Calculated properties

Ga2AlP3 [Pmma], carriers: holes, per-atom: 0.05 | DFT-r2SCAN | r2SCAN superconducting transition temperature at a doping of 0.05 holes per atom: 1.5 K | anisotropic T_c at a doping of 0.05 holes per atom (r2SCAN): 1.7 K | λ (r2SCAN, 0.05 holes/atom): 0.44 | r2SCAN logarithmically averaged phonon energy ħω_log at a doping of 0.05 holes per atom: 21.4 meV
aluminium phosphide (AlP) [Iba2], carriers: holes, per-atom: 0.05 | DFT-r2SCAN | r2SCAN superconducting transition temperature at a doping of 0.05 holes per atom: 0.6 K | anisotropic T_c at a doping of 0.05 holes per atom (r2SCAN): 0.7 K | λ (r2SCAN, 0.05 holes/atom): 0.37 | r2SCAN logarithmically averaged phonon energy ħω_log at a doping of 0.05 holes per atom: 24.1 meV
aluminum antimonide (AlSb) [Pa3̄], carriers: holes, per-atom: 0.05 | DFT-r2SCAN | r2SCAN superconducting transition temperature at a doping of 0.05 holes per atom: 0.0 K | anisotropic T_c at a doping of 0.05 holes per atom (r2SCAN): 0.0 K | λ (r2SCAN, 0.05 holes/atom): 0.21 | r2SCAN logarithmically averaged phonon energy ħω_log at a doping of 0.05 holes per atom: 14.6 meV
Al₃SiCN₃ [P3m1], carriers: holes, per-atom: 0.05 | DFT-r2SCAN | r2SCAN superconducting transition temperature at a doping of 0.05 holes per atom: 0.5 K | anisotropic T_c at a doping of 0.05 holes per atom (r2SCAN): 1.3 K | λ (r2SCAN, 0.05 holes/atom): 0.33 | r2SCAN logarithmically averaged phonon energy ħω_log at a doping of 0.05 holes per atom: 46.3 meV